Calculated properties

We ran DFT-HSE06 on a H interstitial defect complexed with a F interstitial defect in alpha-quartz SiO2 (spin-1/2 center with charge -1 and roughly C1 symmetry) (remark: this charge is never the stable one) and found that its spin population summed over all F atoms is 0.01 electrons, its spin population summed over all H atoms is 0.81 electrons, its spin population summed over all O atoms is 0.17 electrons and its spin population summed over all Si atoms is 0.00 electrons.